First-principles data

The (110) surface of NaLiO4 (space group P2/m) (10.2 Å film) was studied in GGA-PBEsol, where its mean nearest-neighbor separation equals 1.621 Å, its height difference between the highest and lowest nuclei in the film equals 8.537 Å and its shortest interatomic distance d_min equals 1.341 Å.
The (001) facet of NbSi₆Ta₂ (space group #21) (6.6-Å-thick slab) was studied in GGA-PBEsol, where its mean nearest-neighbor separation equals 2.593 Å, its height difference between the highest and lowest nuclei in the film equals 4.514 Å and its shortest interatomic distance d_min equals 2.542 Å.
A 2D slab of BiS₃Sb (space group #11) (1L) was studied in PBE+D3(BJ), where its mean nearest-neighbor separation equals 2.665 Å, its thickness between the outermost atoms equals 6.579 Å, its lattice constant a equals 3.931 Å and its cell parameter along the b axis equals 6.886 Å.
A 2D slab of SSnTe (space group #156) (3 monolayers) was studied in r2SCAN+D3(BJ), where its mean nearest-neighbor separation equals 2.727 Å, its thickness between the outermost atoms equals 15.83 Å and its mean layer spacing equals 6.300 Å.
The (101̄0) facet of MgO₂Zn (space group #166) (5.3-Å-thick slab) was studied in GGA-PBE, where its mean nearest-neighbor separation equals 1.931 Å, its height difference between the highest and lowest nuclei in the film equals 5.822 Å and its shortest interatomic distance d_min equals 1.772 Å.
Within GGA-PBE, the (100) facet of MoSi₄W (space group #12) (7.9-Å-thick slab) is found to have a mean nearest-neighbor separation of 2.551 Å, a height difference between the highest and lowest nuclei in the film of 6.355 Å and a shortest interatomic distance d_min of 2.541 Å.
Within GGA-PBE, the (112̄0) facet of layered lithium cobalt dioxide (space group #166) (8.5-Å-thick slab) is found to have a mean nearest-neighbor separation of 1.914 Å, a height difference between the highest and lowest nuclei in the film of 6.979 Å and a shortest interatomic distance d_min of 1.866 Å.
Within PBE+D3(BJ), a 2D slab of MoS₂Se₂Ta (space group #8) (1L) is found to have a mean nearest-neighbor separation of 2.469 Å, a thickness between the outermost atoms of 3.242 Å, a lattice constant a of 3.308 Å and a cell parameter along the b axis of 5.740 Å.
The (100) facet of Co₆Ru (space group #12) (11.7-Å-thick slab) was studied in GGA-PBEsol, where its mean nearest-neighbor separation equals 2.415 Å, its height difference between the highest and lowest nuclei in the film equals 10.93 Å and its shortest interatomic distance d_min equals 2.384 Å.
A 2D slab of B₄N₃P (space group #166) (3 monolayers) was studied in r2SCAN+D3(BJ), where its mean nearest-neighbor separation equals 1.509 Å, its thickness between the outermost atoms equals 9.011 Å and its mean layer spacing equals 3.905 Å.
A (110)-cut slab of InN₃ScY (around 10 angstroms thick, outermost yttrium swapped out for gallium) was studied in GGA-PBE, where its mean nearest-neighbor separation equals 2.160 Å, its thickness between the outermost atoms equals 7.108 Å and its distance from a substituted site to the nearest host atom in the film equals 2.067 Å.
The (101) facet of rutile germanium(IV) oxide (space group #136) (9.6-Å-thick slab) was studied in DFT-LDA, where its mean nearest-neighbor separation equals 1.831 Å, its height difference between the highest and lowest nuclei in the film equals 8.789 Å and its shortest interatomic distance d_min equals 1.776 Å.